When rutile TiO2 codoped with 1 Ca_Ti and 2 Ta_Ti per 16 f.u. (lowest arrangement found, stress-free, space group P1, the ideal rutile cell's axes a ≤ b, single domain at 0 K and fixed strain) is calculated with PBEsol (remark: the same calculation in r2SCAN+rVV10 missed its lab check; the rutile cell can't hold a distortion that may lower it; functionals disagree on how polar it is; the field probably drives it into or near another form; the cell is polar, so this may be a frozen ferroelectric's response; undoped rutile TiO2 comes out much too soft), the permittivity between fields of ±1 MV/cm (along c) is 379, the polarization induced by 1 MV/cm (along c, in the stiffer sense) is 21.05 μC/cm², the energy density stored at 1 MV/cm (along c, in the stiffer sense) is 9.38 J/cm³, the polarization induced by 1 MV/cm (along c, in the softer sense) is 45.87 μC/cm² and the energy density stored at 1 MV/cm (along c, in the softer sense) is 24.10 J/cm³.

When the gas-phase reaction Ga(vinyl)Cl2 → GaCl2 + vinyl is calculated with r²SCAN-D4//PBE0-D3(BJ) (remark: not checked against measurements), the bond dissociation enthalpy at 298 K is 321.1 kJ/mol.

We ran transition-state theory on r²SCAN+rVV10 on one NH3 molecule in a-BN with sp² hybridization (at one cell's bottleneck, in a ring of 8 B and 8 N atoms, centred 1.71 Å from the nearest atom of the undisturbed glass, closest contact H to B 1.95 Å) (remark: not checked against measurements; the glass is a bond-switching model; for the intact gas, which may also react with the glass; a lower path may be missing; uncertain by an order of magnitude or more; a real film may be far more permeable) and found that its log10 of the permeability in mol/(m s Pa) (that cell's, dilute gas, 200 °C) is -42.8 and its log10 of the permeability in mol/(m s Pa) (that cell's, dilute gas, 400 °C) is -34.8.

We ran r²SCAN+rVV10 on tetragonal (P42/nmc) ZrO2 doped with Sc on 6.25% of the cation sites, with compensating vacancies on 1.56% and uncompensated vacancies on 1.56% of the O sites (stress-free, one quasi-random Zr30Sc2O62 cell) and found that its mean Bader charge of Sc is 2.13 e, its mean Bader charge of Zr is 2.65 e and its mean Bader charge of O is -1.35 e.

When the gas-phase reaction Se(OH)2 → Se(OH) + OH is calculated with CCSD(T)//PBE0-D3(BJ) (remark: not checked against measurements), the bond dissociation enthalpy at 298 K is 283.9 kJ/mol.

We ran optB88-vdW//rev-vdW-DF2 on Ru(acac)3 adsorbed on Ru(0001) precovered with 3.8 NH per nm² (1.59 nm² cell, acac: acetylacetonate) (remark: the same calculation in rev-vdW-DF2 missed its lab check on clean surfaces) and found that its adsorption energy (negative if bound) is -2.24 eV and its change in adsorption energy from the clean surface (positive if weaker) is 0.83 eV.

We ran rev-vdW-DF2 on the surface dissociation step H2(ad) → 2 H(ad) on molybdenum(321) with a pre-existing carbon coverage of 7.2 atoms per nm² (1.11 nm² cell) (remark: this method missed its lab check on clean surfaces' barriers; the surface itself rearranges; the clean surface's value is doubtful) and found that its energy of the transition state less that on the clean surface, both relative to the gas is -0.02 eV.

We ran DD-RSH-CAM on oxygen-site sulfur in romarchite (OSn) (remark: this method missed its lab check) and found that its only stable charge is 0.00 e.

We ran rev-vdW-DF2 on the reaction SiH4* + Cl* → SiH3* + HCl* on Si-terminated hexagonal MoSi2(10-11) and found that its Si-H distance in the transition state (breaking bond) is 2.07 Å, its H-Cl distance in the transition state (forming bond) is 1.59 Å, its magnitude of the transition state's imaginary frequency (rigid slab) is 610 cm-1, its net Bader charge on the adsorbate in the transition state is -0.21 e and its zero-point correction to the forward barrier is -0.12 eV.

When an isolated pair of neutral Nb and Ir atoms (lowest electronic state found, spin-unrestricted) is calculated with scalar-relativistic r²SCAN, the net number of unpaired spins (1.8 Å apart) is 2 and the net number of unpaired spins (2 Å apart) is 2.

When the aqueous cleavage of the Ge-Ge bond of Ge(GeH3)2(OH)-GeH3 (a cluster model of germanium) by water (3 further explicit waters, in pure water, direct path with no adduct) is calculated with LC-ωPBE-D3(BJ)/SMD//B3LYP-D4 (remark: this method missed its lab check; rough, as its top isn't a saddle; ωB97M-V's barriers for Ge and SiGe are far above those from measured etch rates), the Gibbs energy barrier at 25 °C (largest rise from the reactants or any minimum reached first) is 160.1 kJ/mol and the log10 of the Eyring rate per bond in s⁻¹ (25 °C, in pure water) is -15.2.

When Ge on Si's site next to interstitial O in α-quartz SiO2 [P3221] (charge +1, spin 1/2, about C1 symmetry, nucleus: O with 1 O at 1.31 Å and 1 Si at 1.76 Å, part of the defect, 1.31 Å from the atom with the most spin) is calculated with DD-PBE0 on HSE06 geometries, the isotropic ¹⁷O hyperfine coupling a is -61.2 MHz, the axial ¹⁷O hyperfine coupling b (A∥ = a + 2b) is -83.6 MHz, the quadrupole coupling eQVzz/h of ¹⁷O is -13.6 MHz and the net spin on the atom (in its Voronoi cell) is 0.450 electrons.

When the gas-phase dissociation MgCl(OEt)⁻ → MgCl⁻ + OEt is calculated with ωB97M-V//ωB97X-D3(BJ) (remark: not checked against measurements; a structure keeps a stray imaginary mode), the dissociation energy at 0 K is 3.00 eV.

When an O atom (neighbours Ga at 1.80 Å (which has 4 O), Zn at 1.87 Å (4 O), In at 2.14 Å (6 O)) in a-InGaZnO (In:Ga:Zn = 1:1:2) (defect-free, quenched sample 4, 1 eV broadening, energy scale calibrated to ZnO's measured peak) is calculated with LAK with a full core hole on r²SCAN geometries (remark: not checked against measurements; a learned potential made the glass), the peak cross-section of the O K-edge absorption (1st of 4 peaks) is 1.05 Mb, the peak cross-section of the O K-edge absorption (2nd of 4 peaks) is 0.73 Mb, the peak cross-section of the O K-edge absorption (3rd of 4 peaks) is 0.73 Mb and the peak cross-section of the O K-edge absorption (4th of 4 peaks) is 0.32 Mb.

When tetragonal Hf0.5Zr0.5O2 (P42/nmc) whose cation sites are 6.25% Y and 6.25% Sc and whose O sites are 3.12% vacant for charge compensation (stress-free, one quasi-random Hf14Zr14Y2Sc2O62 cell) is calculated with r²SCAN (remark: not checked against measurements; the tetragonal cell is distorted, and is tetragonal only on average), the computed band gap (counting any defect levels) is 4.5 eV.

When aluminum-site calcium in AlN (net spin 2 μB at charge +1 and 1 μB at charge 0) is calculated with r²SCAN, the mass-weighted displacement ΔQ between the charge states (+1/0) is 1.15 amu^½ Å and the largest displacement of an atom between the charge states (+1/0) is 0.11 Å.